## (001)-oriented ordered Zr0.5Ti0.5O2 surface (P2/c), t_film = 5.1 Å
GGA-PBEsol results
avg. NN distance r_NN: 1.937 Å
slab thickness between the outermost nuclei: 3.509 Å
minimum interatomic distance: 1.891 Å

## (010)-oriented YSc3InN5 surface (Imm2), t_film = 6.9 Å
GGA-PBE results
electron affinity: 2.97 eV

## TiSnTaS6 (P3m1), neutral Ti vacancy, 36-atom cell, from the pure elements
PBE+D3(BJ) results
defect formation energy: 7.49 eV

## CaCuP (P63/mmc)
r²SCAN results
electronic density of states near the Fermi level (within about 0.4 eV): 0.165 states/eV per atom

## ZnSiCl6 (R-3), (10-10) surface, 5.3 Å film
HSE06@PBE results
remark: doubtful: the cells may differ in a second way, such as a distortion that only some of them made, so their differences needn't come from the stated change
calculated energy band gap: 4.16 eV

## HfTi2N3 (P-3m1), neutral V_N (next to 3 Hf and 3 Ti), 24-atom host supercell, chemical potentials taken from the elemental phases
GGA-PBEsol results
defect formation energy: 3.31 eV

## TiNbRu2 (P4/mmm)
r²SCAN results
electronic density of states near the Fermi level (within about 0.2 eV): 0.690 states/eV per atom
average electron speed at the Fermi level: 3.699 10⁵ m/s

## (100)-oriented Ga2AlPAs2 surface (I-4m2), t_film = 7.9 Å
GGA-PBEsol results
avg. NN distance r_NN: 2.389 Å
slab thickness between the outermost nuclei: 6.523 Å
minimum interatomic distance: 2.324 Å

## (010)-oriented In2AlPSb2 surface (Cm), t_film = 4.4 Å
GGA-PBEsol results
electron affinity: 3.69 eV

## ZrSn3S8 (C2/m), sheet, 1 layer
r2SCAN+D3(BJ) results
E_vac − E_VBM: 6.95 eV

## α-BeO
PBE+D3(BJ) results
calculated energy band gap: 7.47 eV
measured: band gap = 10.2 eV (bromellite)

## ScInSb2Te6, freestanding sheet
GGA-PBEsol results
remark: doubtful
E_vac − E_VBM: 4.83 eV

## (010)-oriented ordered AlAs0.25Sb0.75 surface (Cm), t_film = 8.6 Å
TPSS results
electron affinity: 4.20 eV

## (10-10)-oriented CsCaBr3 surface (P63/mmc), t_film = 6.7 Å
r²SCAN results
E_surf: 0.09 J m⁻²

## (110)-oriented Ti2AuCu surface (P4mm), t_film = 9.0 Å
GGA-PBEsol results
work function: 4.47 eV

## beta-HgS (F-43m)
PET-OMat-S (machine-learned potential) results
Hill shear modulus: 17.30 GPa
E_Hill: 46.23 GPa
C11: 59.51 GPa
C12: 40.67 GPa
C44: 25.98 GPa
VRH Poisson's ratio: 0.336
measured: C11 = 81.3 GPa (cubic), C12 = 62.2 GPa (cubic), C44 = 26.4 GPa (cubic)

## BN, (110)-oriented film, ca. 9 Å thick, outermost boron exchanged for aluminum
GGA-PBE results
electron affinity: 2.62 eV

## (11-20)-oriented CsAsF6 surface (R-3), t_film = 7.4 Å
HSE06@PBE results
electron affinity: 2.76 eV

## In2GaSbAs2 (P3m1)
HSEsol results
calculated HOMO-LUMO gap: 0.102 eV

## L12 MnNi3
GGA-PBE results
electronic density of states near the Fermi level (within about 0.2 eV): 1.051 states/eV per atom
average electron speed at the Fermi level: 2.314 10⁵ m/s
electron spin polarization in an energy window around E_F: 7.65 %
highest spin magnetic moment among all atomic sites: 3.117 μB
measured: ordered moment = 3.2 μB (for Mn, ordered alloy)

## Mn2PdNi (P4/mmm)
GGA-PBEsol results
bulk modulus B: 165 GPa

## (100)-oriented beta-Sn surface (I41/amd), t_film = 17.3 Å
WC results
remark: doubtful: it includes the strain energy of another functional's geometry
E_surf: 0.50 J m⁻²
measured: Sn (I41/amd): mean surface energy = 0.68 J/m² (solid at melting point)

## ordered Sc0.5In0.5N (C2)
GGA-PBE results
length of lattice vector a: 5.670 Å
lattice parameter b: 9.760 Å
c: 5.670 Å

## chalcopyrite AgGaTe2
PET-OMAD-S+D3(BJ) (machine-learned potential) results
E_f: -0.12 eV/atom
measured: formation enthalpy = -140.2 kJ/mol, or -0.3633 eV/atom